{"formula": "InGa3As4 (indium gallium arsenide)", "sg": "Cm, no. 8", "case": "Cm-type order, 46% pairs of dissimilar atoms", "xc": "PBE+D4", "remark": "doubtful: it includes the strain energy of another functional's geometry", "energy relative to the Cm order with 42% unlike pairs [meV/atom]": -3.828}
{"formula": "SnSi3Ge4", "sg": "Cc, no. 9", "xc": "GFN1-xTB (tight binding)", "energy relative to the Cm order with 42% unlike pairs [meV/atom]": -3.827}
{"formula": "ScAl3N4 (scandium aluminum nitride)", "sg": "Cc, no. 9", "xc": "r2SCAN meta-GGA", "remark": "doubtful: it includes the strain energy of another functional's geometry", "energy relative to the Cm order with 42% unlike pairs [meV/atom]": -9.467}